First-principles data

Q: What does vdW-DF-cx give for LuInN₂ [No. 141] (remark: doubtful: it includes the strain energy of another functional's geometry)?
A: The ΔE_f is -1.1 eV per atom.

Q: What does HSE06 hybrid DFT give for RuPdNi₂ [No. 123] (remark: doubtful: a missing or small moment may come from starting with too little spin, or none)?
A: The ΔE_f is 0.4 eV per atom.

Q: What does DFT (PBEsol) give for LaGaAsF [No. 129]?
A: The ΔE_f is -1.7 eV per atom.

Q: What does DFT (PBEsol) give for TiCu2Sb [P4/mmm]?
A: The ΔE_f is -0.2 eV per atom.

Task: estimate the MACE-MPA-0 (machine-learned potential) result for Hf3Co2In3 [P-62m].
Answer: ΔE_f -0.3 eV per atom

Task: estimate the SCAN+rVV10 result for Pd3SeS5 [R3].
Answer: ΔE_f -0.3 eV per atom

Q: What does SOGGA give for Ga2Al4P3Sb3 [P-4m2]?
A: The ΔE_f is -0.2 eV per atom.

Q: What does PET-OMat-S (machine-learned potential) give for Li2CaBr4 [C2/m]?
A: The ΔE_f is -1.9 eV per atom.

Q: What does rSCAN give for Sc₂PdAu [No. 225] (remark: doubtful: it includes the strain energy of another functional's geometry)?
A: The ΔE_f is -0.9 eV per atom.

Q: What does MACE-MPA-0+D3(BJ) (machine-learned potential) give for BeCd3TeSe3 [R3m]?
A: The ΔE_f is -0.5 eV per atom.

Q: What does DFT (PBEsol) give for AgZnHgI₅ [No. 1]?
A: The ΔE_f is -0.5 eV per atom.

Task: estimate the DFT-LDA result for Li₂CaLa₃Co₃Cu₃ [No. 5] (remark: doubtful: it includes the strain energy of another functional's geometry).
Answer: ΔE_f 0.0 eV per atom

Task: estimate the r2SCAN meta-GGA result for CoAg₅ [No. 123].
Answer: ΔE_f 0.2 eV per atom

Task: estimate the SevenNet-l3i5 (machine-learned potential) result for PbGe₂Si₅ [No. 160].
Answer: ΔE_f 0.2 eV per atom

Q: What does optB88-vdW give for Nb₂W₃Mo₄ [No. 164] (remark: doubtful: it includes the strain energy of another functional's geometry)?
A: The ΔE_f is -0.1 eV per atom.

Task: estimate the BEEF-vdW result for Ba3SrTa2O9 [P-3m1].
Answer: ΔE_f -3.1 eV per atom

Q: What does DFT-LDA give for K2PtCl4 [P4/mmm]?
A: The ΔE_f is -1.5 eV per atom.
In the lab, it shows a formation enthalpy of -1066.9 kJ/mol (single crystal, 298 K).

Q: What does optB86b-vdW give for TiTaO₄ [No. 109] (remark: doubtful: it includes the strain energy of another functional's geometry)?
A: The ΔE_f is -3.1 eV per atom.

Q: What does AM05 give for Cs₂HfCl₄Br₂ [No. 139] (remark: doubtful: it includes the strain energy of another functional's geometry)?
A: The ΔE_f is -1.9 eV per atom.

Q: What does DFT (PBEsol) give for LaZr₃N₄ [No. 221]?
A: The ΔE_f is -1.6 eV per atom.

Task: estimate the r2SCAN meta-GGA result for Ca₃Pd₂ [No. 71].
Answer: ΔE_f -0.6 eV per atom

Q: What does r2SCAN meta-GGA give for AgInTeSe [No. 24]?
A: The ΔE_f is -0.4 eV per atom.

Task: estimate the DFT-LDA result for Ba₂AgAuO₄ [No. 12].
Answer: ΔE_f -1.7 eV per atom

Q: What does optPBE-vdW give for Ba₄CuZn [No. 123]?
A: The ΔE_f is -0.1 eV per atom.